First-principles data

According to r2SCAN+rVV10, OsO<sub>2</sub>F<sub>3</sub> (Pc) has a m<sub>n</sub>* at 30° to the bc-plane normal of 14 m₀, a conduction-band effective mass along b of 26 m₀ and an electron mass 8° off the [10−1] direction of 29 m₀. At the r2SCAN+U level, Np<sub>2</sub>NiRb<sub>3</sub>O<sub>9</sub> (P-3m1) shows a formation energy per atom of -2.5 eV/atom. According to r²SCAN, SrAu11Zn (C2/m) has an optical reflectivity R at 450 nm of 49 %, an optical reflectivity R at 550 nm of 64 %, an optical reflectivity R at 633 nm of 73 % and an optical reflectivity R at 650 nm of 74 %. According to r2SCAN+rVV10, LaAlTe3 (C2/m) has an electric field gradient V<sub>zz</sub> at La of 5.89 ×10²¹ V/m², an asymmetry parameter η of the La EFG tensor of 0.08, a magnitude of the La quadrupole coupling constant of 29.3 MHz, a maximum lanthanum nuclear quadrupole resonance (NQR) frequency of 6.28 MHz, an electric field gradient V<sub>zz</sub> at Al of 1.41 ×10²¹ V/m² and an asymmetry parameter η of the Al EFG tensor of 0.93. According to r²SCAN, RhY<sub>3</sub>Si<sub>2</sub> (Pnma) has a magnetization M of 0.1 Bohr magnetons per atom. At the HSE06 level, CoCsF<sub>6</sub> (C2/m) shows a computed VBM–CBM gap of 3.1 eV. According to r²SCAN, SnInTi<sub>6</sub> (Amm2) has a density of states at the Fermi level of 0.88 per eV per atom. According to r2SCAN+rVV10, ULa<sub>3</sub>Tl<sub>3</sub>S<sub>8</sub> (R-3m) has a convex hull distance ΔE<sub>hull</sub> of 65 meV/atom, a cohesive energy of 5.08 eV/atom, a ρ<sub>calc</sub> of 5.58 g/cm^3 and a formation energy E<sub>f</sub> calculated with spin–orbit coupling (SOC) of -1.694 eV/atom.